- Si2N2O (disilicon dinitride oxide), N primary knock-on atom (PKA), sinoite structure, axes c < b < a, bonded to 3 Si, 200-atom cell at 0 K, kicked about 3° off [010], 26° from pointing at a bonded neighbour, on a line that passes 0.6 Å from the N atom 2.8 Å ahead, one trajectory after a recoil of 27.1 eV: RPBE on r2SCAN geometries (remark: not checked against measurements) excess energy of the relaxed damaged cell over the undamaged cell 6.65 eV
- GaN (P63mc), recoiling N atom, wurtzite structure, bonded to 4 Ga, 192-atom cell at 0 K, kicked about 3° off the line of one of its bonds, towards that neighbour, 3° from pointing at a bonded neighbour, 71° from the c axis, on a line that passes 0.1 Å from the Ga atom 1.9 Å ahead, one trajectory after a recoil of 29.7 eV: HSE06 on r2SCAN geometries (remark: not checked against measurements) excess energy of the relaxed damaged cell over the undamaged cell 8.01 eV
- GaP (F-43m), recoiling P atom, bonded to 4 Ga, 144-atom cell at 0 K, kicked along [-0.08 -1 -0.75], 33° from pointing at a bonded neighbour, on a line that passes 0.6 Å from the P atom 3.8 Å ahead, one trajectory after a recoil of 20.6 eV: r²SCAN (remark: not checked against measurements) excess energy of the relaxed damaged cell over the undamaged cell 7.32 eV
- SiO2 (silicon dioxide), Si primary knock-on atom (PKA), α-quartz structure, bonded to 4 O, 180-atom cell at 0 K, kicked about 3° off [0001], 42° from pointing at a bonded neighbour, on a line that passes 0.9 Å from the O atom 4.3 Å ahead, one trajectory after a recoil of 46.9 eV: PBEsol on r2SCAN geometries (remark: not checked against measurements) excess energy of the relaxed damaged cell over the undamaged cell 16.51 eV
- GaInAs2, As primary knock-on atom (PKA), CuAu-ordered zinc blende structure, bonded to 2 Ga and 2 In, 144-atom cell at 0 K, kicked about 3° off [-1-1-1], 2° from pointing at a bonded neighbour, on a line that passes 0.1 Å from the In atom 2.6 Å ahead, one trajectory after a recoil of 11.9 eV: r²SCAN (remark: not checked against measurements) excess energy of the relaxed damaged cell over the undamaged cell 4.80 eV
- Sb2Te3 (antimony tritelluride), Te primary knock-on atom (PKA), tetradymite structure, bonded to 6 Sb, 140-atom cell at 0 K, at r2SCAN+rVV10's lattice, kicked about 3° off [0001], 48° from pointing at a bonded neighbour, on a line that passes 2.4 Å from the Sb atom 2.1 Å ahead: r2SCAN molecular dynamics (remark: not checked against measurements) E_stored (relaxed defects, E_PKA = 10.9 eV) 3.60 eV, E_stored (relaxed defects, E_PKA = 11.9 eV) 4.32 eV
- Si3N4, recoiling N atom, β-Si3N4 structure, on a threefold axis, bonded to 3 Si, 182-atom cell at 0 K, kicked along [-0.96 1 -0.04 0.97], 15° from pointing at a bonded neighbour, on a line that passes 0.5 Å from the Si atom 1.7 Å ahead, one trajectory after a recoil of 42.8 eV: PBEsol on r2SCAN geometries (remark: not checked against measurements) excess energy of the relaxed damaged cell over the undamaged cell 8.11 eV